First-principles data

BaGe₂F₆ [C2/c]
functional: r2SCAN
quadrupole coupling size (Ge): 92.6 MHz
highest NQR line (Ge): 15.4 MHz

intermetallic Sr₃Pt₂Ga₄ [C2/m]
functional: r2SCAN
colour CIELAB (L*): 78
colour CIELAB (a*): -3
colour CIELAB (b*): 5
colour CIELAB (C*): 6

Y3IrAu2In3 [P-62m]
functional: r2SCAN
remark: metallic, and in good metals electrons carry most of the heat
bulk over shear modulus: 2.43
longitudinal sound speed: 3.96 km/s
transverse sound speed: 2.04 km/s
mean sound speed: 2.29 km/s
Debye temperature: 242 K
minimum lattice thermal conductivity: 0.56 W/(m K)

intermetallic Ni₅RuAl₆ [Cmmm]
functional: r2SCAN
volume: 12.0 Å³/atom

intermetallic Y₆ZnAl₅ [Cmmm]
functional: r2SCAN
absorption of a small sphere in water (400 to 700 nm): 12 μm²/μm³
absorption of a small sphere in water (700 to 1350 nm): 2.4 μm²/μm³

Ag2PuI6 [R3]
functional: r2SCAN+rVV10
theoretical least direct gap: 0.14 eV
theoretical band gap with spin-orbit coupling: 0.17 eV

NaRuO3 [R-3]
functional: r2SCAN
electron effective mass: 11.00 m_e

PdTe2 [Pnnm]
functional: r2SCAN+rVV10
mean Bader basin volume (Pd): 18.8 Å³
mean Bader basin volume (Te): 28.8 Å³

magnesium chromium fluoride (MgCrF₄) [C2/c]
functional: r2SCAN+U
field gradient Vzz (Mg): -1.01 ×10²¹ V/m²
field gradient's asymmetry (Mg): 0.39
quadrupole coupling size (Mg): 4.86 MHz
highest NQR line (Mg): 1.42 MHz
field gradient Vzz (Cr): -1.92 ×10²¹ V/m²
field gradient's asymmetry (Cr): 0.83

intermetallic Ti₄Rh₄Pt₅ [I4/m]
functional: r2SCAN
wavelength (dip in reflectance): 650 nm
reflectance (dip in reflectance): 59 %

zirconium palladium antimonide (Zr₅PdSb₃) [P6₃/mcm], Sb-121 Mossbauer data
functional: r2SCAN
isomer shift against InSb (Sb): 1.91 mm/s
quadrupole coupling (Sb): -1.50 mm/s
field gradient Vzz (Sb): 3.42 ×10²¹ V/m²
field gradient's asymmetry (Sb): 0.31

Au₂Rb₂P₂S₆ [C2/m]
functional: HSE06
theoretical least direct gap: 2.65 eV
theoretical band gap with spin-orbit coupling: 2.49 eV
theoretical least direct gap with spin-orbit coupling: 2.55 eV